First-principles data

Crystal & Symmetry & Case & Theory & Remark & Surface energy [J/m²] \\
\hline
Ti$_{3}$SbN (101) surface & Imma, No. 74 & - & r²SCAN & - & 1.43 \\
LiBi$_{2}$Cl$_{7}$ (110) surface & P$\bar{1}$, No. 2 & - & r2SCAN+rVV10 & - & 0.17 \\
P$_{2}$O$_{3}$F$_{4}$ (001) surface & Pcca, No. 54 & - & r2SCAN+rVV10 & - & 0.16 \\
Fe2Co5 & C2/m & (401) surface & r²SCAN & - & 2.55 \\
CoV$_{2}$Se$_{4}$ (20$\bar{1}$) surface & C2/m, No. 12 & - & r²SCAN & - & 0.36 \\
CaAl$_{2}$Sb$_{2}$O$_{7}$ (0001) surface & R32, No. 155 & - & r²SCAN & perhaps lowered by a distortion & 0.78 \\
ThAlSi$_{2}$ (10$\bar{1}$3) surface & P$\bar{3}$m1, No. 164 & - & r²SCAN & - & 0.95 \\
TiV$_{5}$ (122) surface & P$\bar{1}$, No. 2 & - & r²SCAN & - & 2.06 \\
PF5 & P63/mmc & (10-10) surface & r2SCAN+rVV10 & - & 0.11 \\
ScV$_{2}$O$_{4}$ (211) surface & I4$_{1}$/amd, No. 141 & - & r²SCAN & - & 1.64 \\
Nb$_{3}$Ge (100) surface & P4$_{2}$/n, No. 86 & - & r²SCAN & - & 2.30 \\
HfSe5 & Cmcm & (041) surface & r2SCAN+rVV10 & - & 0.26 \\